Calculated properties

According to DD-PBE0 on HSE06 geometries, Al at the Zr position neighboring La at the Zr position in monoclinic ZrO2 (P2_1/c, monoclinic) (charge -1, spin 1/2, about C1 symmetry, nucleus: O with 1 Al at 1.88 Å, 1 O at 2.12 Å, 1 Zr at 2.15 Å and 1 La at 2.50 Å, with the most spin) (remark: this charge is never the stable one) has a ¹⁷O isotropic hyperfine coupling constant of -63.3 MHz, a ¹⁷O anisotropic hfi parameter (A∥ − a)/2 of -79.5 MHz, a ¹⁷O quadrupole coupling constant of -7.66 MHz and a N↑ − N↓ in the atom's Voronoi cell of 0.495 electrons.
According to rev-vdW-DF2 with HSE06 band edges, an interstitial Ru atom in cubic ordered Ga0.75Al0.25P (P-43m, cubic) (ordered structure, atoms exchanged with the bulk elements) (remark: a lower state may be missing; not checked against measurements) has a defect formation enthalpy with the Fermi energy at midgap of 3.11 eV and an equilibrium charge state for a mid-gap Fermi level of 1 e.
According to r2SCAN, a Ga atom (bonded to 4 O at 1.84 to 1.90 Å) (the higher in coupling of 2 such) in amorphous ternary oxide containing indium and gallium in a mole ratio of 1 to 5 (defect-free quenched configuration #5) (remark: such values missed their lab check; a learned potential made the glass) has a gallium-71 quadrupolar coupling C_Q of -10.2 MHz and a η (EFG) of 0.71.
At the r2SCAN + T-matrix and Boltzmann transport level, an interstitial Si atom in alpha-Ga2O3 (R-3c, rhombohedral) (q = +4, defect density 1×10²⁰ cm⁻³, without phonon-carrier scattering, orientational average) (remark: this method missed its lab check on dopants that give free carriers; the defect's scattering is probably a little low) shows a relative reduction in κ_ph (300 K) of 28 % and a defect-induced thermal resistivity at room temperature of 24 m K/kW.
At the r2SCAN+rVV10 level, antipolar orthorhombic (Pbca) Hf0.5Zr0.5O2 with Y on 6.25% of the cation sites and W on 3.12% of the cation sites (stress-free, one quasi-random Zr15Hf14Y2WO64 cell) shows a V per cation of 33.50 Å^3.
At the PBE0-D3(BJ) on r2SCAN+rVV10 geometries level, the reaction Si-O + H2 → Si-H + H-O of one molecule with one Si-O bond in glassy SiO_x at x = 1.75 (Si40O70 structural model) (scission of a representative 1.61 Å bond, with 4 O around the attacked silicon and 2 Si subtending 123° at the leaving oxygen) (remark: the same calculation in r2SCAN+rVV10 missed its lab check on reaction energies; the glass is a bond-switching model) shows an energy of the product minus that of the free molecule plus the empty glass of 1.86 eV.
At the ωB97M-V/SMD//B3LYP-D4 with 12 explicit outer waters level, the Cd(SO4)2(H2O)4²⁻ ion in water solution (octahedral, singlet, ligand bound by 2 sulfuryl O; ligand, in any protonation state: sulfate) shows a total intrinsic atomic orbital (IAO) charge on the outer waters of -0.29 e.
According to PBEsol ΔSCF on r2SCAN+rVV10 geometries, a surface O atom (bonded to 2 Si, and to Sr of the adsorbate; 1.8 Å below the adsorbate-free surface's top heavy atom) beside reacted Sr(C5Me5)2 (split into C10H15Sr (on O) and C10H16 (with H from the slab, with no bond to the surface)) on hydroxylated α-cristobalite SiO2(101) (single silanols, 4.9 OH/nm²) (0.61 nm⁻² coverage) (remark: its lab check passed, but had no case like this; other products may be lower) has an O 1s binding energy (referenced to the vacuum level of the adsorbate-free surface, calibrated to one measured line) of 538.38 eV and an E_B(O 1s) − E_B(substrate O 1s) of 0.44 eV.
At the r2SCAN+rVV10 level, Pca2₁ Hf0.75Zr0.25O2 with 12.5% Ga on cation sites, compensated by vacancies on 3.12% of O sites (σ = 0, Hf21Zr7Ga4O62 SQS (one configuration), homogeneous P reversal through Pbcm, O anions traversing the metal planes) (remark: not checked against measurements; includes an atom's hop to another site) shows a switching barrier E_b of 154.2 meV per formula unit, an energy of the switched state referenced to the as-built state, dopants staying on the same sites of 19.0 meV per formula unit and a P_s = ΔP/2 along the c axis of 76.4 μC/cm².
According to transition-state theory on RPBE with r2SCAN+rVV10's prefactor, an Al monomer at a close-packed step on Ag(100) (remark: the same calculation in r2SCAN+rVV10 missed its lab check on barriers; the prefactor is assumed, and may be tenfold off; only a scale, as the barrier is under 3 kT) has a step-edge exchange rate per path for adatom descent at 400 °C of 5.6e+11 s⁻¹.
At the LAK level, Mg2Pd (Fd-3m) (r2SCAN structure) shows a specific Sharvin conductance, (001) plane of 0.439 ×10¹⁵ S/m², a specific Sharvin conductance, (110) plane of 0.448 ×10¹⁵ S/m² and a specific Sharvin conductance, (111) plane of 0.441 ×10¹⁵ S/m².
According to transition-state theory on RPBE with r2SCAN+rVV10's prefactor, the isolated In adatom on Au(111) at an A step (square microfacet) (remark: the same calculation in r2SCAN+rVV10 missed its lab check on barriers; the prefactor is assumed, and may be tenfold off) has a step-edge exchange rate per path for adatom descent at 25 °C of 2e+10 s⁻¹ and a step-edge exchange rate per path for adatom descent at 100 °C of 4.4e+10 s⁻¹.